Calculated properties

compound, space group, case, functional, remark, result
gaseous AsH2(NEt2), -, name: (diethylamino)arsine, binary-encounter-Bethe (BEB) theory on G0W0 levels//ωB97X-D3(BJ), not checked against measurements, total EI cross section (70 eV) 19.3 Å²; total EI cross section (100 eV) 18.5 Å²; total EI cross section (200 eV) 14.3 Å²; total EI cross section (500 eV) 8.24 Å²; total EI cross section (1000 eV) 4.95 Å²
amorphous In-Ga oxide (In:Ga = 1:1), -, "O atom (of a hydroxyl; neighbours Ga at 1.94 Å (which has 5 O), In at 2.32 Å (6 O), In at 2.59 Å (5 O); H at 0.970 Å; 0.97 Å from the defect) at interstitial H (charge -1; as a hydroxyl; nearest metals Ga at 2.3 Å, Ga at 2.6 Å, In at 2.6 Å, In at 2.9 Å and Ga at 3.1 Å)", r²SCAN, "such values missed their lab check; a learned potential made the glass; metals trap two of the electrons, and in HSE06 such forms are almost never as stable as charge +1; includes a lasting rearrangement of the glass", ¹⁷O C_Q -6.15 MHz; ηQ 0.23
isolated Cr adatom on H-terminated 4H-SiC(0001) (one H per topmost Si), -, -, transition-state theory on PBEsol with r2SCAN+rVV10's prefactor, the same calculation in r2SCAN+rVV10 missed its lab check on barriers, single-path hopping rate in the most favorable direction at 25 °C 1.6e+10 s⁻¹; single-path hopping rate in the most favorable direction at 100 °C 3.9e+10 s⁻¹
Ga-terminated GaAs(001) capped with Al2O3, -, O atom (bonded to 2 Al at 1.82 to 1.91 Å and 1 Ga at 1.95 Å; 3.6 Å from the defect's centre; 1.2 Å into the amorphous Al2O3 from the interface) at a Ga dangling bond (backed by two As and one O) with added Cl (charge 0; 0.2 Å into the GaAs from the interface) in a stack, r2SCAN ΔSCF on HSE06 geometries, atoms' shifts narrowly missed their lab check; one small model of the interface, O 1s binding energy shift with respect to the same atom without the defect -0.25 eV
AlCl adsorbed on RuAl(110) exposing both Al and Ru atoms, -, -, RPBE//rev-vdW-DF2, the same calculation in rev-vdW-DF2 missed its lab check on binding energies, harmonic Gibbs free energy of adsorption at 10 Pa and 200 °C -1.45 eV; harmonic Gibbs free energy of adsorption at 10 Pa and 300 °C -1.21 eV; harmonic Gibbs free energy of adsorption at 10 Pa and 400 °C -0.98 eV
O vacancy near the interface of SiO2-on-Si(001) (structure model 3), -, distance from interface 1 into the amorphous SiO2: 1.8 Å, HISS, one site in one model; shallow levels aren't counted, equilibrium charge state for any Fermi level position in the Si gap 0.00 e
"shorted Mo(110)/w-Al0.67Sc0.33N(0001)/W(110) stack, listed bottom/film/top", -, "8 cation planes thick, ordered alloy with zigzag chains of the rarer cation, bcc Mo and bcc W strained to fit the film, abrupt single-domain model, polarized toward the top interface", RPBE on r2SCAN+rVV10 geometries, the same calculation in HSE06 missed its lab check, electron barrier height for polarization directed away from the interface 0.95 eV; electron Schottky barrier height with polarization pointing toward the interface 1.35 eV; hole Schottky barrier height with polarization pointing away from the interface 2.06 eV; p-type SBH (polarization into the interface) 1.67 eV
Mo, Im-3m, "Cu-B pair (Cu on Mo's site and interstitial B), 108-site supercell", r²SCAN, -, distance between the copper and boron atoms in the most energetically favorable arrangement found 1.87 Å
gas-phase reaction MoH2Cp2 + Si(OH)3(Si(OH)3) → MoH(Si(OH)3)Cp2 + SiH(OH)3, -, "second reactant: a molecular model of an oxygen vacancy, which is an Si-Si bond; surface modeled: silica", ωB97X-D3(BJ), -, 298 K reaction entropy at 1 bar 3.4 J/(mol K); zero-point energy difference (products minus reactants) 2.5 kJ/mol
TiTaN2, "I41/amd, #141", "fluorine interstitial, most stable site, F next to 1 Ti and 2 Ta and 4 N, host N displaced off the lattice sites", r²SCAN, "the real crystal is probably full of vacancies, unlike this ideal one", nearest F–Ti separation 2.04 Å; nearest F–Ta separation 2.11 Å; nearest F–N separation 2.16 Å; off-center displacement of F from the vacancy at the nearest ideal N site 0.74 Å
bismuth interstitial in amorphous Cu50Ta50, -, "optimized from starting points in the largest free-volume pockets, avg. over sites", RPBE on r2SCAN geometries, not checked against measurements; a learned potential made the glass, incorporation energy with respect to bulk Bi 1.72 eV
polar orthorhombic (Pca21) Hf0.5Zr0.5O2 with Sr on 3.12% of the cation sites and compensating vacancies on 1.56% of the O sites, -, "(111) film at -2% biaxial strain, one quasi-random Zr16Hf15SrO63 cell, uniform polarization reversal through the tetragonal structure", LDA, the same calculation in r2SCAN+rVV10 missed its lab check; the tetragonal structure is distorted; real films switch at far lower fields, "intrinsic coercive field from the maximum slope of the switching path, forward 9.9 MV/cm; backward-switching intrinsic Ec, from the steepest gradient of the energy–polarization path 8.7 MV/cm"